DFT results

| compound | case | method | remark | result |
|---|---|---|---|---|
| C-type Y₂O₃ | Al substitutional on Y paired with a Zr substitutional on Y, charge +1, on the Y site with 6 O at 2.28 Å and the Y site with 6 O at 2.25 to 2.33 Å, atom: Zr with 6 O at 2.02 to 2.21 Å, part of the defect | r2SCAN ΔSCF | such values missed their lab check, which had only other elements | Zr 3d core-level binding energy shift relative to substitutional Zr on the Y site in charge state +1 -0.43 eV; initial-state contribution to the Zr 3d core-level shift relative to substitutional Zr on the Y site in charge state +1 -0.48 eV; final-state screening term in ΔEB(Zr 3d) relative to Zr_Y(q = +1) 0.05 eV |
| hexagonal La₂O₃ | Sr substitutional on La paired with a Zr substitutional on La, charge 0, atom: Zr with 5 O at 2.04 to 2.20 Å, part of the defect | PBEsol ΔSCF on r2SCAN geometries | such values missed their lab check, which had only other elements | Zr 3d core-level binding energy shift relative to substitutional Zr on the La site in charge state +1 -0.23 eV |
| baddeleyite (ZrO₂) | La substitutional on Zr paired with an O vacancy, charge +1, on the O site with 3 Zr at 2.05 to 2.16 Å, atom: Zr with 6 O at 2.04 to 2.16 Å, 2.3 Å from the defect | PBEsol ΔSCF on r2SCAN geometries | such values missed their lab check, which had only other elements | Zr 3d core-level binding energy shift from the defect-free crystal 0.34 eV |
| amorphous SiO₂ with an amorphous Hf₀.₅Zr₀.₅O₂ overlayer | Zr atom (bonded to 5 O at 1.94 to 2.16 Å; 2.0 Å from the defect's centre; 1.3 Å into the amorphous Hf0.5Zr0.5O2 from the interface) at an O vacancy (charge +2; 0.3 Å into the amorphous Hf0.5Zr0.5O2 from the interface) in a stack | PBEsol ΔSCF on HSE06 geometries | atoms' shifts narrowly missed their lab check; one small model of the interface; includes a wider rearrangement of the stack; atoms move off their sites | defect-induced shift in the Zr 3d binding energy of the same atom 0.97 eV; Zr 3d initial-state shift referenced to the same atom without the defect 1.08 eV; contribution of final-state screening to the zirconium 3d XPS shift compared with the same atom without the defect -0.11 eV |